We ran DFT-PBEsol on the (101) surface plane of tetragonal Ru<sub>4</sub>MnV<sub>5</sub> [P4/mmm] (11.5 Å thick film) and found that its DOS near E<sub>F</sub> (about ±0.2 eV) is 0.925 states/eV per atom. We ran hybrid DFT (HSE06) on a Pb<sub>Al</sub> center in rhombohedral Al<sub>2</sub>Co<sub>3</sub>Mo<sub>3</sub> [R32] (sublattice concentration 1/8) (remark: doubtful: it includes the strain energy of another functional's geometry) and found that its energy of substitution is 2.34 eV. When the (10-10) surface plane of hexagonal InAgSr [P-62m] (13.5 Å thick film) is calculated with hybrid DFT (HSE06), the calculated energy band gap is 0.00 eV. We ran DFT-PBEsol on a neutral N vacancy (site 1 of 3) in Ga4Al2N5P [R3] (24-atom cell) and found that its total spin moment per cell is 0.998 μ_B and its largest atomic spin magnetic moment is 0.067 μ_B. We ran DFT (r2SCAN) on a neutral Se-on-S antisite (site 1 of 2) in Ge7S2Se2Te3 [Cm] (56-atom cell, from the pure elements) and found that its ΔE<sub>f</sub> is 0.01 eV. We ran DFT (LDA) on the (110) surface plane of antifluorite Mg<sub>2</sub>Ge (9.0 Å thick film) and found that its electron affinity (EA) is 3.74 eV. We ran DFT (r2SCAN) on the (100) surface plane of tetragonal IrRuLaB<sub>2</sub> [I-4m2] (3.9 Å thick film) and found that its mean distance to the closest neighbouring atom is 2.183 angstrom, its z<sub>max</sub> − z<sub>min</sub> of the slab's atomic positions is 2.267 angstrom and its minimum atomic pair distance r<sub>min</sub> is 2.006 angstrom. We ran PET-MAD-S 1.6 (machine-learned potential) on orthorhombic InCuAg<sub>4</sub> [Amm2] and found that its VRH shear modulus G is 25.64 GPa, its modulus of elasticity (Hill average) is 69.80 GPa, its isotropic Poisson ratio (VRH) is 0.361, its longitudinal acoustic velocity (polycrystalline average) is 3.467 km/s, its polycrystalline transverse sound velocity is 1.617 km/s and its elastic-constant Debye temperature T<sub>D</sub> is 210.0 K.